Computed values

NiFe2S2 (C2) was studied in r2SCAN+rVV10, where its net magnetic moment equals 0.00 μB per atom.
Within r2SCAN+U, Na3Co2O5 (P-1) is found to have a net magnetic moment of 0.00 μB per atom.
YPd3S4 (Pm-3n) was studied in r²SCAN, where its net magnetic moment equals 0.00 μB per atom.
Within r2SCAN+U, BiFeO3 (R-3) is found to have a net magnetic moment of 0.00 μB per atom. Measurements on BiFeO3 (perovskite) find a saturation moment per atom of 0.01 μB (in a saturating field, 5 K, weak ferromagnetism of canted antiferromagnet, epitaxial film, SQUID magnetometry).
Within r²SCAN, GdLuCo2O6 (Pmc21) is found to have a net magnetic moment of 0.70 μB per atom.
Within r2SCAN+U, CrUO6 (C2) is found to have a net magnetic moment of 0.00 μB per atom.
Within r²SCAN, CoOsBe4 (P321) is found to have a net magnetic moment of 0.09 μB per atom.
NaZnMnI5 (R3) was studied in r²SCAN, where its net magnetic moment equals 0.00 μB per atom.
B1 potassium fluoride was studied in r²SCAN, where its net magnetic moment equals 0.00 μB per atom.
full-Heusler Ru2CrGe was studied in r²SCAN, where its net magnetic moment equals 0.00 μB per atom.
Within r2SCAN+U, Pb8BeMn8O11(BO3)7 (P1) (remark: the magnetic order is undecided) is found to have a net magnetic moment of 0.55 μB per atom.
Within HSE, NiMnTeO6 (P4_2nm) is found to have a net magnetic moment of 0.56 μB per atom.
Within r²SCAN, Ti3SbN (Pm-3m) is found to have a net magnetic moment of 0.59 μB per atom.
Within r²SCAN, CaLaCdPb (F-43m) is found to have a net magnetic moment of 0.00 μB per atom.
Within GGA-PBE, Ca6Pr3Cu2Bi9 (P-3) (remark: 4f moments left out) is found to have a net magnetic moment of 0.00 μB per atom.
Eu3(PO4)2 (europium(II) orthophosphate) (R-3m) was studied in GGA-PBE, where its net magnetic moment equals 1.62 μB per atom.